Calculated properties

According to HSE06, Co on Al's site in α-Al2O3 in R-3c (charge -1, spin 3/2, about C3 symmetry, nucleus: O with 3 Al at 1.81 to 1.92 Å and 1 Co at 1.97 Å, 1.97 Å from the atom with the most spin, mean of 3 alike) has a ¹⁷O principal hyperfine coupling constant (smallest in magnitude) of -9.82 MHz, an intermediate-magnitude principal value of the ¹⁷O hyperfine tensor of -11.0 MHz, a ¹⁷O HFC principal value A_ii (greatest in magnitude) of -19.2 MHz and an A_iso^core(¹⁷O) of 1.93 MHz.
According to HSE06, a barium–carbon defect pair (BaHf–CO) in monoclinic HfO₂ in P2₁/c (charge +1, spin 1/2, on the O site with 3 Hf at a mean 2.08 Å, about C1 symmetry, nucleus: O with 1 C at 1.42 Å and 3 Hf at 2.21 to 2.35 Å, 1.42 Å from the atom with the most spin) (remark: this charge is never the stable one) has a ¹⁷O principal hyperfine coupling constant (smallest in magnitude) of 0.07 MHz, an intermediate-magnitude principal value of the ¹⁷O hyperfine tensor of 1.79 MHz, a ¹⁷O HFC principal value A_ii (greatest in magnitude) of -41.8 MHz and an A_iso^core(¹⁷O) of 9.97 MHz.